Computed values

Within r²SCAN+rVV10, a H interstitial in SnAl2BeAs4 (I-4) (remark: may include the filling of a band) is found to have a binding energy for single-H insertion of -1.81 eV.

Within r²SCAN+rVV10, a H interstitial in SnCrTe2 (R-3m) is found to have a binding energy for single-H insertion of -1.01 eV, a V(host + one H atom) − V(host) of 9.3 Å^3 and a M_tot(host cell + one H atom) − M_tot(host cell) of -0.92 μ_B.

Within r2SCAN, a H interstitial in CuNi6Ge (Fm-3m) is found to have a binding energy for single-H insertion of 0.19 eV, a V(host + one H atom) − V(host) of 2.0 Å^3, a M_tot(host cell + one H atom) − M_tot(host cell) of -0.55 μ_B and a total moment difference M_tot(host) − M_tot(host + one H atom) of 0.55 μ_B.

Within r2SCAN, a H interstitial in PdScLu (P-62m) is found to have a binding energy for single-H insertion of 0.66 eV, a V(host + one H atom) − V(host) of 0.7 Å^3 and a M_tot(host cell + one H atom) − M_tot(host cell) of 0.86 μ_B.

Within r2SCAN, a H interstitial in ReW2Si6 (Fmmm) is found to have a binding energy for single-H insertion of -2.03 eV and a V(host + one H atom) − V(host) of 3.9 Å^3.

A H interstitial in ZrEu4N4 (C2/m) was studied in r2SCAN, where its binding energy for single-H insertion equals 1.08 eV, its V(host + one H atom) − V(host) equals -0.2 Å^3 and its M_tot(host cell + one H atom) − M_tot(host cell) equals -1 μ_B.

Within PBEsol, a H interstitial in Mg23Ca6 (Fm-3m) is found to have a binding energy for single-H insertion of 0.56 eV, a V(host + one H atom) − V(host) of -9.8 Å^3 and a M_tot(host cell + one H atom) − M_tot(host cell) of 0.00 μ_B.

A H interstitial in SnAlLiSiN4 (I-4) was studied in r2SCAN (remark: may include the filling of a band), where its binding energy for single-H insertion equals -2.03 eV.

Within r2SCAN, a H interstitial in Mn5GeSi2 (Cmcm) is found to have a binding energy for single-H insertion of -0.03 eV, a V(host + one H atom) − V(host) of -0.3 Å^3, a M_tot(host cell + one H atom) − M_tot(host cell) of -0.16 μ_B and a total moment difference M_tot(host) − M_tot(host + one H atom) of 0.16 μ_B.

A H interstitial in FeReP (Pnma) was studied in r2SCAN, where its binding energy for single-H insertion equals -1.46 eV, its V(host + one H atom) − V(host) equals 2.8 Å^3 and its M_tot(host cell + one H atom) − M_tot(host cell) equals 0.00 μ_B.

Within r2SCAN, interstitial H in Pt4HgSn7 (P-43m) is found to have a binding energy for single-H insertion of -0.76 eV, a V(host + one H atom) − V(host) of 7.9 Å^3 and a M_tot(host cell + one H atom) − M_tot(host cell) of 0.00 μ_B.

Within BEEF-vdW, a H interstitial in Mg23Y6 (Fm-3m) (remark: in a cell of 29 atoms) is found to have a binding energy for single-H insertion of 0.64 eV and a V(host + one H atom) − V(host) of 1.0 Å^3.